First-principles data

With r2SCAN+U, we obtain for a (01-1) slab of BaTi₁₀O₂₀ (barium titanium oxide) (P-1) (terminated by Ba over 5 O) a surface energy per unit area of 0.74 J/m^2.
Calculations on Co in dilute solid solution in cubic TaN with DFT-r2SCAN (remark: it replaces Ta; with a chemical potential of -0.6 eV for the replaced atom) yield a solution enthalpy referenced to the pure solute element of 0.19 eV.